Relaxed structures from a DFT study of Bi on Ti's site in TiO2 (I41/amd)

They can include metastable forms and reference structures, such as a clean host or a free molecule. Learned potentials proposed many of the starting structures, and made any amorphous part.

A periodic cell (BiO108Ti53, charge -1), relaxed in HSE06:
162
Lattice="-3.7775 7.5551 9.5809 -7.5551 3.7775 -9.5809 -13.2214 -1.8888 4.7904" pbc="T T T"
O -15.17 2.823 -6.399
O -11.448 2.829 -6.272
O -7.556 2.831 -6.086
Ti -13.257 2.824 -5.928
Ti -9.512 2.827 -5.871
Ti -5.685 2.834 -5.869
O -13.287 4.726 -5.559
O -9.476 4.726 -5.547
O -16.985 2.84 -4.008
O -13.25 2.831 -3.975
O -9.397 6.61 -4.018
O -9.494 2.837 -3.921
O -5.604 2.834 -3.917
Ti -17.009 4.73 -3.601
Ti -13.244 4.724 -3.59
Ti -9.433 4.733 -3.572
O -15.131 4.75 -3.175
O -11.343 4.744 -3.204
O -7.543 4.72 -3.172
O -13.238 8.47 -1.657
O -9.433 8.458 -1.659
O -13.188 0.928 -1.6
O -9.424 0.923 -1.601
O -5.652 0.924 -1.592
O -1.893 0.977 -1.639
O -20.775 4.698 -1.647
O -17.007 4.715 -1.615
O -13.244 4.688 -1.633
O -9.43 4.695 -1.625
O -5.66 4.74 -1.596
O -16.904 0.954 -1.501
Ti -11.344 4.732 -1.251
Ti -11.333 8.517 -1.317
Ti -7.55 0.942 -1.187
Ti -3.768 0.941 -1.185
Ti -11.341 0.952 -1.198
Ti -18.892 4.725 -1.196
Ti -15.12 4.732 -1.198
Ti -7.552 4.724 -1.194
Ti -15.121 0.956 -1.145
O -11.342 6.516 -0.894
O -11.317 2.8 -0.796
O -7.537 2.83 -0.78
O -3.762 2.838 -0.78
O -15.076 2.856 -0.763
O -18.888 6.609 -0.779
O -15.104 6.619 -0.78
O -7.566 6.611 -0.778
O -18.858 2.85 -0.738
O -11.323 8.311 0.586
O -11.326 4.691 0.744
O -11.316 0.935 0.777
O -7.56 0.941 0.783
O -3.806 0.949 0.787
O -15.132 0.955 0.808
O -18.901 4.739 0.79
O -15.138 4.742 0.78
O -7.549 4.719 0.776
O -15.158 8.497 0.781
Ti -11.329 6.545 1.147
Ti -11.313 2.818 1.165
Ti -7.552 2.833 1.191
Ti -3.778 2.834 1.198
Ti -18.875 2.851 1.222
Ti -15.113 2.856 1.195
Ti -22.647 6.597 1.172
Ti -18.89 6.613 1.203
Ti -15.119 6.621 1.206
Ti -7.557 6.612 1.198
Ti -15.199 10.385 1.239
Bi -11.345 10.4 1.198
O -9.435 2.826 1.595
O -5.669 2.835 1.614
O -16.998 2.865 1.626
O -13.219 2.862 1.579
O -20.766 6.638 1.609
O -17.008 6.611 1.633
O -13.229 6.596 1.612
O -9.438 6.584 1.61
O -13.441 10.372 1.808
O -11.331 -0.913 3.131
O -11.315 2.889 3.142
O -11.328 6.653 3.145
O -7.564 2.839 3.164
O -3.782 2.817 3.175
O -15.115 2.899 3.164
O -18.9 6.607 3.182
O -15.117 6.638 3.178
O -7.555 6.622 3.173
Ti -13.216 -0.877 3.475
Ti -13.213 2.868 3.533
Ti -9.456 -0.951 3.607
Ti -16.988 2.845 3.598
Ti -9.452 2.84 3.582
Ti -5.679 2.822 3.587
Ti -1.886 2.823 3.58
Ti -20.781 6.619 3.598
Ti -17.006 6.618 3.603
Ti -13.215 6.623 3.579
Ti -9.452 6.615 3.588
Ti -5.669 6.607 3.589
O -13.218 1.06 3.877
O -9.472 0.951 4.008
O -17.005 4.731 4.022
O -9.441 4.734 4.003
O -5.685 4.715 3.991
O -13.211 4.781 4.004
O -20.819 8.494 4.041
O -17.056 8.482 4.043
O -13.253 8.498 4.054
O -9.403 8.488 4.054
O -13.205 -0.725 5.378
O -13.22 2.883 5.528
O -17.001 2.835 5.571
O -9.444 2.842 5.552
O -5.699 2.832 5.56
O -20.75 6.605 5.575
O -16.992 6.602 5.59
O -13.198 6.618 5.592
O -9.472 6.6 5.576
O -5.665 6.598 5.567
Ti -13.219 1.033 5.946
Ti -16.999 4.719 5.995
Ti -9.447 4.724 5.982
Ti -5.684 4.709 5.963
Ti -13.215 4.751 5.985
Ti -20.712 8.496 6.039
Ti -16.984 8.48 6.02
Ti -13.208 8.486 6.025
Ti -9.43 8.481 6.014
O -3.779 4.659 6.312
O -15.115 0.973 6.398
O -11.331 0.992 6.405
O -18.886 4.715 6.409
O -15.107 4.727 6.403
O -11.332 4.716 6.411
O -7.572 4.735 6.396
O -18.858 8.493 6.441
O -15.101 8.483 6.409
O -11.319 8.514 6.419
O -7.555 8.453 6.413
O -22.477 8.489 6.6
O -16.996 4.703 7.966
O -13.216 4.717 7.963
O -9.442 4.722 7.964
Ti -15.108 4.717 8.372
Ti -11.332 4.721 8.383
Ti -7.559 4.726 8.381
O -3.776 6.612 8.481
O -15.09 2.818 8.778
O -18.862 6.596 8.81
O -15.089 6.591 8.787
O -11.328 6.605 8.803
O -7.531 6.609 8.833
O -15.125 4.708 10.347
O -11.327 4.721 10.356
Ti -15.097 6.597 10.741
Ti -18.899 6.599 10.758
Ti -11.362 6.604 10.782
O -17.003 6.661 11.107
O -13.229 6.587 11.174
O -9.494 6.609 11.238

A periodic cell (BiO108Ti53, net moment 1 μB), relaxed in HSE06:
162
Lattice="-3.7775 7.5551 9.5809 -7.5551 3.7775 -9.5809 -13.2214 -1.8888 4.7904" pbc="T T T"
O -15.146 2.827 -6.403
O -11.406 2.829 -6.324
O -7.555 2.835 -6.202
Ti -13.249 2.83 -5.945
Ti -9.517 2.832 -5.88
Ti -5.615 2.837 -5.876
O -13.263 4.725 -5.563
O -9.474 4.73 -5.547
O -16.98 2.842 -4.015
O -13.237 2.833 -3.99
O -9.415 6.616 -4.011
O -9.472 2.837 -3.949
O -5.631 2.835 -3.948
Ti -17.004 4.728 -3.599
Ti -13.238 4.727 -3.592
Ti -9.433 4.744 -3.575
O -15.121 4.743 -3.175
O -11.339 4.737 -3.189
O -7.548 4.726 -3.171
O -13.201 0.934 -1.604
O -9.432 0.93 -1.604
O -5.659 0.93 -1.601
O -1.896 0.975 -1.639
O -20.775 4.704 -1.636
O -17.002 4.717 -1.617
O -13.234 4.699 -1.626
O -9.436 4.706 -1.619
O -5.663 4.737 -1.601
O -13.235 8.47 -1.649
O -9.436 8.466 -1.648
O -16.938 0.95 -1.541
Ti -11.336 8.448 -1.309
Ti -11.336 0.948 -1.198
Ti -7.552 0.944 -1.186
Ti -15.103 0.953 -1.158
Ti -3.773 0.95 -1.19
Ti -18.886 4.727 -1.196
Ti -15.116 4.728 -1.198
Ti -11.342 4.714 -1.237
Ti -7.554 4.721 -1.192
O -11.338 6.55 -0.855
O -15.087 2.846 -0.769
O -11.323 2.813 -0.792
O -7.543 2.831 -0.78
O -3.769 2.838 -0.781
O -18.885 6.609 -0.778
O -15.105 6.614 -0.779
O -7.563 6.61 -0.778
O -18.858 2.847 -0.747
O -11.334 8.351 0.648
O -11.324 0.939 0.776
O -7.558 0.943 0.781
O -15.125 0.951 0.794
O -3.803 0.951 0.78
O -18.898 4.736 0.789
O -15.131 4.733 0.779
O -11.332 4.699 0.756
O -7.55 4.72 0.778
O -15.144 8.497 0.778
Ti -11.319 2.816 1.181
Ti -7.552 2.834 1.194
Ti -3.78 2.836 1.198
Ti -18.882 2.86 1.22
Ti -15.116 2.85 1.197
Ti -11.33 6.543 1.185
Ti -22.639 6.61 1.178
Ti -18.883 6.617 1.201
Ti -15.116 6.616 1.203
Ti -7.554 6.61 1.197
Ti -15.187 10.387 1.21
Bi -11.336 10.391 1.197
O -13.221 2.849 1.595
O -9.439 2.829 1.602
O -5.668 2.836 1.615
O -16.999 2.853 1.623
O -20.767 6.633 1.61
O -17.004 6.611 1.628
O -13.23 6.592 1.619
O -9.439 6.588 1.615
O -13.379 10.386 1.748
O -11.329 -0.918 3.14
O -7.561 2.837 3.167
O -3.783 2.825 3.176
O -15.113 2.875 3.168
O -11.323 2.869 3.152
O -18.895 6.609 3.18
O -15.117 6.628 3.179
O -11.33 6.638 3.155
O -7.554 6.619 3.173
Ti -13.22 -0.873 3.485
Ti -9.451 -0.939 3.601
Ti -16.993 2.842 3.597
Ti -9.448 2.84 3.584
Ti -5.675 2.828 3.588
Ti -1.894 2.829 3.585
Ti -13.218 2.86 3.55
Ti -20.778 6.61 3.595
Ti -17.006 6.615 3.601
Ti -13.226 6.618 3.585
Ti -9.443 6.613 3.59
Ti -5.665 6.61 3.587
O -13.217 1.017 3.929
O -9.462 0.951 4.006
O -17.002 4.728 4.019
O -9.442 4.73 4.006
O -5.681 4.719 3.996
O -13.215 4.758 4.008
O -20.803 8.497 4.03
O -17.035 8.49 4.033
O -13.248 8.496 4.045
O -9.41 8.491 4.043
O -13.219 -0.787 5.437
O -13.222 2.865 5.545
O -17.002 2.835 5.57
O -9.444 2.839 5.557
O -5.686 2.834 5.562
O -20.753 6.606 5.57
O -16.995 6.606 5.583
O -13.207 6.613 5.588
O -9.466 6.602 5.576
O -5.67 6.604 5.566
Ti -13.22 1.022 5.975
Ti -16.999 4.719 5.991
Ti -13.217 4.743 5.989
Ti -9.451 4.717 5.984
Ti -5.693 4.717 5.965
Ti -20.709 8.497 6.001
Ti -16.981 8.486 6.005
Ti -13.209 8.483 6.016
Ti -9.443 8.473 6.007
O -3.779 4.687 6.343
O -15.116 0.969 6.405
O -11.33 0.978 6.408
O -18.886 4.717 6.408
O -15.108 4.725 6.404
O -11.333 4.717 6.409
O -7.569 4.732 6.396
O -18.865 8.499 6.43
O -15.104 8.491 6.409
O -11.326 8.507 6.415
O -7.56 8.471 6.406
O -22.517 8.501 6.537
O -16.997 4.71 7.965
O -13.217 4.719 7.964
O -9.442 4.72 7.964
Ti -15.11 4.719 8.371
Ti -11.333 4.722 8.383
Ti -7.56 4.72 8.382
O -3.779 6.611 8.597
O -15.095 2.825 8.786
O -18.871 6.603 8.804
O -15.095 6.599 8.79
O -11.329 6.607 8.803
O -7.537 6.61 8.821
O -15.117 4.715 10.351
O -11.327 4.722 10.357
Ti -18.91 6.6 10.76
Ti -15.093 6.599 10.75
Ti -11.354 6.607 10.777
O -17.003 6.639 11.135
O -13.223 6.597 11.178
O -9.476 6.611 11.222

A periodic cell (BiO108Ti53, charge +1), relaxed in HSE06:
162
Lattice="-3.7775 7.5551 9.5809 -7.5551 3.7775 -9.5809 -13.2214 -1.8888 4.7904" pbc="T T T"
O -15.128 2.832 -6.405
O -11.37 2.833 -6.372
O -7.556 2.836 -6.325
Ti -13.26 2.836 -5.96
Ti -9.547 2.838 -5.893
Ti -5.572 2.838 -5.89
O -13.242 4.724 -5.568
O -9.466 4.731 -5.552
O -16.983 2.842 -4.018
O -13.229 2.835 -4.005
O -9.459 2.836 -3.979
O -5.652 2.835 -3.979
O -9.431 6.618 -4.007
Ti -16.998 4.727 -3.595
Ti -13.231 4.73 -3.593
Ti -9.433 4.753 -3.576
O -15.114 4.735 -3.175
O -11.335 4.729 -3.178
O -7.553 4.727 -3.172
O -16.968 0.948 -1.584
O -13.211 0.938 -1.61
O -9.438 0.935 -1.609
O -5.664 0.936 -1.609
O -1.898 0.967 -1.634
O -20.776 4.715 -1.626
O -16.998 4.717 -1.616
O -13.226 4.708 -1.621
O -9.441 4.716 -1.615
O -5.666 4.733 -1.608
O -13.232 8.477 -1.638
O -9.438 8.478 -1.636
Ti -11.338 8.405 -1.297
Ti -11.328 0.939 -1.198
Ti -7.551 0.948 -1.186
Ti -15.082 0.95 -1.172
Ti -3.778 0.959 -1.194
Ti -18.877 4.726 -1.196
Ti -15.11 4.722 -1.198
Ti -11.339 4.693 -1.224
Ti -7.554 4.718 -1.191
O -11.336 10.389 -0.862
O -18.866 2.844 -0.758
O -15.097 2.838 -0.776
O -11.327 2.822 -0.786
O -7.55 2.832 -0.78
O -3.775 2.838 -0.782
O -18.883 6.61 -0.778
O -15.106 6.609 -0.78
O -11.336 6.579 -0.812
O -7.56 6.61 -0.779
O -11.335 8.404 0.711
O -15.117 0.947 0.781
O -11.33 0.94 0.776
O -7.557 0.944 0.779
O -3.798 0.951 0.774
O -18.894 4.732 0.788
O -15.123 4.725 0.778
O -11.335 4.705 0.771
O -7.552 4.721 0.778
O -15.135 8.495 0.773
Ti -15.119 2.843 1.197
Ti -11.324 2.81 1.197
Ti -7.553 2.835 1.198
Ti -3.782 2.838 1.197
Ti -18.888 2.863 1.215
Ti -11.33 6.538 1.217
Ti -22.636 6.618 1.185
Ti -18.879 6.619 1.199
Ti -15.115 6.61 1.199
Ti -7.553 6.608 1.197
Ti -15.185 10.386 1.176
Bi -11.333 10.389 1.197
O -17.001 2.842 1.62
O -13.223 2.841 1.609
O -9.443 2.831 1.609
O -5.669 2.837 1.616
O -20.77 6.625 1.61
O -17.002 6.61 1.622
O -13.23 6.595 1.622
O -9.44 6.592 1.618
O -13.32 10.389 1.684
O -11.329 -0.925 3.152
O -11.33 2.848 3.164
O -7.56 2.835 3.17
O -3.783 2.831 3.176
O -15.112 2.854 3.171
O -18.892 6.611 3.176
O -15.116 6.62 3.178
O -11.333 6.622 3.164
O -7.554 6.615 3.174
Ti -13.227 -0.842 3.497
Ti -9.455 -0.929 3.598
Ti -16.998 2.841 3.595
Ti -9.445 2.841 3.587
Ti -5.675 2.832 3.59
Ti -1.904 2.833 3.588
Ti -13.225 2.871 3.564
Ti -20.777 6.601 3.593
Ti -17.007 6.612 3.597
Ti -13.237 6.621 3.586
Ti -9.434 6.611 3.592
Ti -5.663 6.61 3.585
O -9.453 0.95 4.007
O -13.222 0.981 3.976
O -17.001 4.726 4.014
O -13.22 4.74 4.009
O -9.444 4.726 4.008
O -5.677 4.722 4.002
O -20.788 8.499 4.021
O -17.014 8.497 4.021
O -13.241 8.496 4.033
O -9.423 8.493 4.031
O -13.223 -0.846 5.501
O -17.003 2.836 5.568
O -9.444 2.836 5.562
O -5.676 2.835 5.565
O -13.223 2.853 5.56
O -20.758 6.606 5.566
O -16.997 6.61 5.575
O -13.216 6.611 5.582
O -9.459 6.604 5.575
O -5.671 6.608 5.566
Ti -13.22 1.019 6.008
Ti -17 4.719 5.987
Ti -13.219 4.741 5.997
Ti -9.453 4.713 5.985
Ti -5.696 4.722 5.969
Ti -20.704 8.497 5.968
Ti -16.976 8.491 5.987
Ti -13.208 8.482 6.007
Ti -9.451 8.469 6
O -15.117 0.965 6.411
O -11.329 0.969 6.411
O -18.887 4.719 6.406
O -15.11 4.724 6.406
O -11.334 4.719 6.408
O -7.565 4.728 6.397
O -3.78 4.707 6.373
O -18.871 8.502 6.414
O -15.106 8.496 6.409
O -11.331 8.503 6.41
O -7.563 8.487 6.401
O -22.57 8.503 6.474
O -16.998 4.716 7.964
O -13.219 4.72 7.963
O -9.443 4.717 7.963
Ti -15.114 4.717 8.37
Ti -11.331 4.72 8.383
Ti -7.56 4.712 8.381
O -15.102 2.831 8.794
O -18.882 6.608 8.799
O -15.101 6.605 8.794
O -11.331 6.608 8.802
O -7.548 6.61 8.81
O -15.114 4.721 10.355
O -11.329 4.723 10.358
Ti -18.919 6.6 10.761
Ti -15.092 6.597 10.759
Ti -11.352 6.608 10.769
O -17.002 6.625 11.163
O -13.221 6.605 11.184
O -9.464 6.612 11.205

A periodic cell (BiO108Ti53, net moment 1 μB), relaxed in HSE06:
162
Lattice="-3.7775 7.5551 9.5809 -7.5551 3.7775 -9.5809 -13.2214 -1.8888 4.7904" pbc="T T T"
O -15.147 2.828 -6.403
O -11.406 2.83 -6.325
O -7.556 2.835 -6.203
Ti -13.249 2.831 -5.946
Ti -9.516 2.833 -5.881
Ti -5.615 2.838 -5.877
O -13.263 4.726 -5.564
O -9.475 4.731 -5.547
O -16.981 2.843 -4.015
O -13.238 2.834 -3.991
O -9.416 6.617 -4.011
O -9.472 2.838 -3.95
O -5.632 2.836 -3.949
Ti -17.005 4.729 -3.599
Ti -13.239 4.728 -3.593
Ti -9.434 4.745 -3.575
O -15.122 4.744 -3.175
O -11.34 4.738 -3.19
O -7.549 4.726 -3.172
O -13.202 0.935 -1.604
O -9.433 0.931 -1.605
O -5.66 0.93 -1.601
O -1.898 0.976 -1.639
O -20.776 4.705 -1.636
O -17.003 4.718 -1.617
O -13.235 4.7 -1.626
O -9.437 4.706 -1.619
O -5.664 4.738 -1.602
O -13.236 8.47 -1.649
O -9.437 8.467 -1.648
O -16.939 0.951 -1.54
Ti -11.337 8.448 -1.31
Ti -11.337 0.949 -1.198
Ti -7.553 0.945 -1.186
Ti -15.103 0.954 -1.158
Ti -3.774 0.951 -1.19
Ti -18.887 4.728 -1.197
Ti -15.117 4.729 -1.198
Ti -11.342 4.715 -1.238
Ti -7.555 4.722 -1.192
O -11.338 6.551 -0.856
O -15.088 2.847 -0.77
O -11.324 2.814 -0.792
O -7.544 2.832 -0.78
O -3.77 2.839 -0.781
O -18.886 6.61 -0.779
O -15.106 6.615 -0.779
O -7.564 6.611 -0.779
O -18.859 2.848 -0.747
O -11.336 8.352 0.648
O -11.325 0.94 0.776
O -7.559 0.943 0.781
O -15.126 0.952 0.793
O -3.803 0.951 0.779
O -18.899 4.737 0.789
O -15.132 4.734 0.779
O -11.333 4.7 0.755
O -7.551 4.721 0.777
O -15.144 8.497 0.777
Ti -11.32 2.817 1.18
Ti -7.553 2.834 1.194
Ti -3.781 2.836 1.197
Ti -18.884 2.861 1.219
Ti -15.117 2.851 1.196
Ti -11.331 6.544 1.184
Ti -22.64 6.611 1.178
Ti -18.884 6.618 1.201
Ti -15.117 6.617 1.203
Ti -7.555 6.611 1.197
Ti -15.188 10.388 1.21
Bi -11.337 10.392 1.197
O -13.222 2.85 1.595
O -9.44 2.83 1.602
O -5.669 2.837 1.615
O -17 2.854 1.623
O -20.768 6.634 1.609
O -17.005 6.612 1.628
O -13.231 6.592 1.619
O -9.44 6.589 1.615
O -13.379 10.387 1.748
O -11.33 -0.916 3.14
O -7.562 2.837 3.166
O -3.784 2.826 3.176
O -15.114 2.875 3.167
O -11.324 2.87 3.152
O -18.896 6.61 3.179
O -15.118 6.63 3.179
O -11.331 6.639 3.155
O -7.555 6.62 3.173
Ti -13.221 -0.872 3.484
Ti -13.219 2.861 3.55
Ti -9.452 -0.938 3.6
Ti -16.994 2.843 3.597
Ti -9.449 2.841 3.584
Ti -5.676 2.828 3.588
Ti -1.895 2.83 3.585
Ti -20.779 6.61 3.595
Ti -17.007 6.616 3.601
Ti -13.228 6.618 3.585
Ti -9.443 6.614 3.59
Ti -5.666 6.61 3.586
O -13.219 1.018 3.928
O -9.463 0.952 4.006
O -17.003 4.729 4.018
O -9.443 4.731 4.005
O -5.682 4.72 3.996
O -13.216 4.759 4.007
O -20.804 8.498 4.03
O -17.036 8.491 4.033
O -13.249 8.497 4.045
O -9.411 8.492 4.042
O -13.219 -0.786 5.437
O -13.223 2.866 5.544
O -17.003 2.836 5.57
O -9.445 2.84 5.557
O -5.687 2.835 5.562
O -20.753 6.607 5.57
O -16.996 6.607 5.583
O -13.208 6.614 5.587
O -9.468 6.602 5.575
O -5.671 6.605 5.566
Ti -13.221 1.023 5.975
Ti -17 4.72 5.991
Ti -13.218 4.744 5.988
Ti -9.452 4.718 5.984
Ti -5.694 4.718 5.965
Ti -20.709 8.498 6
Ti -16.982 8.487 6.004
Ti -13.21 8.484 6.015
Ti -9.444 8.474 6.007
O -3.78 4.688 6.343
O -15.117 0.97 6.405
O -11.331 0.979 6.407
O -18.887 4.718 6.407
O -15.109 4.726 6.404
O -11.334 4.717 6.409
O -7.57 4.733 6.395
O -18.865 8.5 6.429
O -15.105 8.491 6.409
O -11.327 8.507 6.415
O -7.561 8.471 6.406
O -22.518 8.5 6.537
O -16.998 4.711 7.965
O -13.218 4.72 7.963
O -9.443 4.721 7.963
Ti -15.111 4.72 8.371
Ti -11.334 4.723 8.383
Ti -7.561 4.721 8.381
O -3.78 6.611 8.597
O -15.096 2.826 8.786
O -18.873 6.604 8.803
O -15.096 6.6 8.789
O -11.33 6.608 8.802
O -7.538 6.61 8.821
O -15.118 4.716 10.351
O -11.328 4.723 10.357
Ti -18.911 6.601 10.76
Ti -15.094 6.6 10.75
Ti -11.355 6.608 10.777
O -17.004 6.639 11.134
O -13.224 6.598 11.178
O -9.477 6.612 11.221
